{"compound": "tetragonal V8Mo (101)", "space_group": "I4/mmm", "system": "11.3 Å thick film", "method": "MACE-MPA-0 (machine-learned potential)", "surface energy σ [J/m²]": 2.8}
{"compound": "monoclinic In2BiO5 (110)", "space_group": "C2/c", "system": "10.0 Å thick film", "method": "BEEF-vdW", "remark": "doubtful: it includes the strain energy of another functional's geometry", "surface energy σ [J/m²]": 1.2}